Computed values

With r2SCAN with semicore states, we obtain for an O atom (bonded to 1 In, 1 Ga and 1 Zn at 1.81 to 2.09 Å) in a-InGaZnO4 at a low density of 5.24 g/cm³ (defect-free, quenched sample 5) (remark: such values missed their lab check; a learned potential made the glass) a quadrupole coupling C_Q of ¹⁷O of 4.21 MHz.